Calculated properties

Compound  Symmetry  experiment  Theory  Result
Sr2MgSb2  Cmc21, orthorhombic  -  r2SCAN+rVV10 shifted to the HSE06 gap  static index of refraction (electronic only) 2.92; high-frequency dielectric constant 8.50; refractive index at 589 nm 3.58; zero-frequency electronic birefringence Δn(0) 0.039; birefringence at 589 nm 0.057; optical absorption edge at 1 μm⁻¹ (direct transitions only) 1.76 eV
barium dioxide  C2/c, monoclinic  BaO2 (I4/mmm): refractive index = 1.85 (at 589 nm, greatest principal value)  r2SCAN shifted to the HSE06 gap  static index of refraction (electronic only) 1.85; high-frequency dielectric constant 3.41; refractive index at 589 nm 1.87; zero-frequency electronic birefringence Δn(0) 0.078; birefringence at 589 nm 0.079; Abbe value 43